DFT results

Task: estimate the r²SCAN with the coupling to phonons result for V4CAs3 [P6_3/mmc] (spin-orbit: if heavy).
Answer: Sommerfeld constant from r2SCAN with any spin-orbit coupling correction included 10.29 mJ/(mol K²)

Q: What does r²SCAN with the coupling to phonons give for TiNb4O5 [P4/mmm] (spin-orbit: if heavy)?
A: The Sommerfeld constant from r2SCAN with any spin-orbit coupling correction included is 12.29 mJ/(mol K²).

Task: estimate the r²SCAN with the coupling to phonons result for V6CoGa [Pm-3] (spin-orbit: if heavy).
Answer: Sommerfeld constant from r2SCAN with any spin-orbit coupling correction included 53.46 mJ/(mol K²)

Task: estimate the r²SCAN with the coupling to phonons result for LiC5 [C2/m] (spin-orbit: if heavy).
Answer: Sommerfeld constant from r2SCAN with any spin-orbit coupling correction included 3.09 mJ/(mol K²)

Task: estimate the Eliashberg theory (on r²SCAN's linear response, with PBEsol's spin-orbit correction) result for HfTiN2 [P4/mmm].
Answer: Sommerfeld constant from r2SCAN with any spin-orbit coupling correction included 7.74 mJ/(mol K²), Tc (anisotropic Eliashberg, r2SCAN, any SOC correction included) 18.1 K, total EPC strength 1.04, Tc from the isotropic Eliashberg equations using r2SCAN with any SOC correction applied 16.1 K, r2SCAN pairing gap variation over the Fermi surface, with spin-orbit correction if any 64 % and r2SCAN London penetration depth λL in the clean limit, including any SOC correction 36 nm

Q: What does r²SCAN with the coupling to phonons give for CuBe4Si [F-43m] (spin-orbit: if heavy)?
A: The Sommerfeld constant from r2SCAN with any spin-orbit coupling correction included is 4.65 mJ/(mol K²).

Task: estimate the r²SCAN with the coupling to phonons result for L12 TiAl3 [Pm-3m] (spin-orbit: if heavy).
Answer: Sommerfeld constant from r2SCAN with any spin-orbit coupling correction included 6.54 mJ/(mol K²)

Task: estimate the r²SCAN with the coupling to phonons result for Zr3ON [R-3].
Answer: Sommerfeld constant from r2SCAN with any spin-orbit coupling correction included 9.98 mJ/(mol K²)